r²SCAN run on InAs (P63mc), inversion domain boundary of the type IDB* on (10-10), repeated every 30 Å (remark: not checked against measurements; a shift away from the gap comes only from the repetition) finished: theoretical band gap narrowing = -0.027 eV, valence band edge relative to the perfect crystal's = -0.010 eV, conduction band edge relative to the perfect crystal's = 0.017 eV
TASK on r2SCAN geometries run on SiC (F-43m), antiphase boundary on (110), after sliding sideways from the ideal structure, under 3% compressive strain along the plane's normal, counting the work against that constant stress, repeated every 28 Å (remark: not checked against measurements; a shift away from the gap comes only from the repetition; not converged with the faults' spacing) finished: theoretical band gap narrowing = 0.921 eV, valence band edge relative to the perfect crystal's = 0.961 eV, conduction band edge relative to the perfect crystal's = 0.040 eV
r²SCAN run on ZnO (P63mc), inversion domain boundary of the type IDB* on (10-10), under 3% compressive strain along the plane's normal, counting the work against that constant stress, repeated every 30 Å (remark: not checked against measurements; a shift away from the gap comes only from the repetition) finished: theoretical band gap narrowing = -0.010 eV, valence band edge relative to the perfect crystal's = 0.003 eV, conduction band edge relative to the perfect crystal's = 0.013 eV
TASK on r2SCAN geometries run on cubic gallium antimonide (GaSb) (#216), (111) CTB, rotation-type twin, compressed by 3% perpendicular to the fault plane, constant-stress enthalpy including the work term, boundary-to-boundary separation 34 Å (remark: not checked against measurements; a shift away from the gap comes only from the repetition) finished: theoretical band gap narrowing = 0.044 eV, valence band edge relative to the perfect crystal's = -0.004 eV, conduction band edge relative to the perfect crystal's = -0.049 eV
r²SCAN run on cubic silicon (Si) (#227), (111) ESF, periodic images 50 Å apart (remark: not checked against measurements; a shift away from the gap comes only from the repetition) finished: theoretical band gap narrowing = 0.021 eV, valence band edge relative to the perfect crystal's = 0.050 eV, conduction band edge relative to the perfect crystal's = 0.029 eV
r²SCAN run on ZnTe (F-43m), intrinsic stacking fault on (111), under 3% tensile strain along the plane's normal, counting the work against that constant stress, repeated every 51 Å (remark: not checked against measurements; a shift away from the gap comes only from the repetition) finished: theoretical band gap narrowing = 0.001 eV, valence band edge relative to the perfect crystal's = 0.007 eV, conduction band edge relative to the perfect crystal's = 0.006 eV
r²SCAN run on cubic indium phosphide (InP) (#216), (111) CTB, rotational twin, ε_zz = +3% (z normal to the twin plane), with the work term at that fixed stress included, one twin every 35 Å (remark: not checked against measurements; a shift away from the gap comes only from the repetition) finished: theoretical band gap narrowing = -0.004 eV, valence band edge relative to the perfect crystal's = 0.004 eV, conduction band edge relative to the perfect crystal's = 0.008 eV
r²SCAN run on CdTe (F-43m), antiphase boundary on (110), after sliding sideways from the ideal structure, repeated every 30 Å (remark: not checked against measurements) finished: theoretical band gap narrowing = 0.652 eV, valence band edge relative to the perfect crystal's = 0.479 eV, conduction band edge relative to the perfect crystal's = -0.173 eV
r²SCAN run on cubic gallium nitride (GaN) (#216), antiphase domain boundary on (110), rigidly shifted along the boundary plane from the ideal structure, periodicity 30 Å (remark: not checked against measurements) finished: theoretical band gap narrowing = 0.761 eV, valence band edge relative to the perfect crystal's = 0.735 eV, conduction band edge relative to the perfect crystal's = -0.026 eV
TASK on r2SCAN geometries run on cubic zinc sulfide (ZnS) (#216), antiphase domain boundary on (110), laterally shifted from the ideal geometry, under 2% biaxial tension in the fault plane, 30 Å between periodic faults (remark: not checked against measurements) finished: theoretical band gap narrowing = 2.006 eV, valence band edge relative to the perfect crystal's = 1.200 eV, conduction band edge relative to the perfect crystal's = -0.806 eV
TASK on r2SCAN geometries run on cubic aluminum antimonide (AlSb) (#216), antiphase domain boundary on (110), rigidly shifted along the boundary plane from the ideal structure, periodicity 30 Å (remark: not checked against measurements) finished: theoretical band gap narrowing = 0.503 eV, valence band edge relative to the perfect crystal's = 0.394 eV, conduction band edge relative to the perfect crystal's = -0.110 eV
r²SCAN run on AlAs (F-43m), twin lamella three spacings thick on (111), both faces together, repeated every 59 Å (remark: not checked against measurements; a shift away from the gap comes only from the repetition) finished: theoretical band gap narrowing = -0.013 eV, valence band edge relative to the perfect crystal's = 0.018 eV, conduction band edge relative to the perfect crystal's = 0.031 eV
HSE06 on r2SCAN geometries run on cubic zinc selenide (ZnSe) (#216), antiphase domain boundary on (110), after in-plane rigid-body translation from the ideal structure, 3% tensile strain normal to the plane, including work against the constant stress, fault spacing 31 Å (remark: not checked against measurements) finished: theoretical band gap narrowing = 1.114 eV, valence band edge relative to the perfect crystal's = 0.753 eV, conduction band edge relative to the perfect crystal's = -0.360 eV, theoretical band gap without the fault = 2.212 eV
r²SCAN run on cubic gallium phosphide (GaP) (#216), antiphase domain boundary on (110), after a lateral shift from the ideal structure, 2% in-plane biaxial compressive strain, fault spacing 30 Å (remark: not checked against measurements) finished: theoretical band gap narrowing = 0.310 eV, valence band edge relative to the perfect crystal's = 0.237 eV, conduction band edge relative to the perfect crystal's = -0.073 eV
HSE06 on r2SCAN geometries run on cubic scandium nitride (ScN) (#225), cation-plane coherent twin interface on (111), periodic images 28 Å apart (remark: not checked against measurements) finished: theoretical band gap narrowing = 0.067 eV, valence band edge relative to the perfect crystal's = 0.032 eV, conduction band edge relative to the perfect crystal's = -0.035 eV, theoretical band gap without the fault = 0.916 eV
r²SCAN run on cubic gallium arsenide (GaAs) (#216), twin lamella with a thickness of 3d (d = interplanar spacing) on (111), for the pair of interfaces, repeat distance 59 Å (remark: not checked against measurements; a shift away from the gap comes only from the repetition) finished: theoretical band gap narrowing = 0.008 eV, valence band edge relative to the perfect crystal's = 0.017 eV, conduction band edge relative to the perfect crystal's = 0.010 eV